Crystal  Symmetry  System  Theory  Remark  Result  experimental value
CoFeO2  P2/m, monoclinic  -1.5% biaxial strain in the (100) plane  DFT-PBEsol  -  volume 8.9 Å³/atom  -
KP2Pt2Y  Pmm2, orthorhombic  -  DFT-PBE  -  formation energy -0.85 eV/atom  -
t-Te  -  -  PBE+D3(BJ)  -  lowest optical phonon at the zone centre (negative if imaginary) 81.12 cm⁻¹  -
Ir2Ru  P-3m1, trigonal  -  TPSS  -  density of states within about 0.2 eV of the Fermi level 0.908 states/eV per atom; mean Fermi velocity 6.367 10⁵ m/s  -
Mg3Sb2P4  P-43m  +3.6% biaxial strain in the (001) plane  DFT (r2SCAN)  -  lowest optical phonon at the zone centre (negative if imaginary) 49.11 cm⁻¹  -
Ba3Sn2O7  I4/mmm  -  DFT (r2SCAN)  -  volume 15.5 Å³/atom  -
Sn2CGe  Pmn21  at 3 GPa  DFT-PBEsol  -  density of states within about 0.2 eV of the Fermi level 0.090 states/eV per atom  -
Cs3YBr6  Fm-3m  at 3 GPa  DFT (LDA)  -  volume 37.3 Å³/atom  -
CrF3  R-3c, rhombohedral  -  PBEsol+U  -  largest spin moment on one atom 2.419 μB  ordered moment 3 μB (for Cr, 4.2 K)
LuNbO4  P2_1, monoclinic  -  WC  doubtful  hole mass (harmonic mean over directions) 2.153 m_e  -
MgO4Zn3  P3m1, trigonal  +0.5% biaxial strain in the (11-20) plane  DFT-PBEsol  -  lattice constant a 3.259 Å; lattice constant c 10.42 Å; density 4.956 g/cm³; mean distance to the nearest neighbour 1.976 Å; shortest distance from Mg to its first shell of neighbours 1.964 Å; longest distance from Mg to its first shell of neighbours 1.988 Å  -
InGaAlAs3  P3m1  -  PET-MAD-S 1.6+D3(BJ) (machine-learned potential)  -  volume 24.3 Å³/atom  -
Cd2NF  P-3m1  -  LDA (VWN)  -  density of states within about 0.2 eV of the Fermi level 0.214 states/eV per atom; mean Fermi velocity 2.079 10⁵ m/s  -
CaO3Sn  Pm-3m, cubic  on the lattice of SrSnO3  PBEsol0  -  theoretical smallest direct gap 4.187 eV  -
GeHfO4  F-43m, cubic  -  DFT-PBEsol  -  density 3.392 g/cm³; lattice constant a 8.514 Å; mean distance from the Hf site to its 4 nearest neighbours 1.933 Å  -
MoSSe  -  sheet, +0.75% uniaxial strain in its plane, at right angles to a shortest lattice vector  DFT-PBEsol  -  mean electron effective mass 0.51 m_e  -
Co6Ge3Si3Ti  P6mm, hexagonal  -  DFT-PBE  -  density of states within about 0.4 eV of the Fermi level 0.686 states/eV per atom; largest spin moment on one atom 0.006 μB  -
S2W  -  2D sheet, +1.5% uniaxial strain along a shortest lattice vector  PBE0@PBE  -  ionization energy 6.32 eV  -
FeMo2  P-3m1  P-3m1 order with 42% unlike pairs  r²SCAN+rVV10  doubtful: it includes the strain energy of another functional's geometry  energy relative to the P-3m1 order with 50% unlike pairs 9.536 meV/atom  -
BaCaCd4Sb4  P2/m, monoclinic  +1.5% uniaxial strain along [010]  PET-OMat-S (machine-learned potential)  -  volume 31.9 Å³/atom  -
As5In6P  Cm, monoclinic  -4.5% biaxial strain in the (100) plane  hybrid DFT (HSE06)  -  theoretical band gap 0.59 eV  -
Al4Cu3Ni  R3, rhombohedral  -  DFT-PBE  -  density of states within about 0.2 eV of the Fermi level 0.261 states/eV per atom  -
MgO2Pb  P4/nmm, tetragonal  -  AM05  -  volume 15.0 Å³/atom  -
SnGeSi14  P-42m  -1.5% uniaxial strain along [100]  GFN1-xTB (tight binding)  -  energy relative to the unstrained cell 1.303 meV/atom; uniaxial stress, positive in tension -1.203 GPa  -